First-principles data

LaPdP [P63/mmc] | r2SCAN, Reuss's bound at 300 K | Reuss bulk modulus at 300 K by r2SCAN: 102.5 GPa
Ruddlesden–Popper Ba3Sn2O7 | evGW0 | computed band gap: 4.32 eV
tetragonal YAgTe2 [P-42_1m], temperature: 600, bands: hse06, doping: 19 | Boltzmann transport at a constant relaxation time (r2SCAN's bands fitted to HSE06's, with spin-orbit coupling) | Seebeck coefficient with 10¹⁹ electrons per cm³ at 600 K from the bands alone: -403 μV/K | conductivity mass with 10¹⁹ electrons per cm³ at 600 K: 0.60 mₑ | complexity factor with 10¹⁹ electrons per cm³ at 600 K: 2.7 | peak power factor with electrons at 600 K for 10 fs: 40.1 μW/(cm K²) | peak power factor with electrons at 600 K for 10 fs along the best axis: 57.1 μW/(cm K²) | ratio of the best axis's peak power factor with electrons at 600 K to the worst axis's at that doping: 2.1
tetragonal TiTa3C4 [I4/mmm], spin-orbit: if heavy | Ziman's formula (on r2SCAN's electron-phonon coupling, with PBEsol's spin-orbit correction) | rise of the phonon-limited resistivity with temperature at 300 K in r2SCAN, with any correction for spin-orbit coupling: 0.418 % per K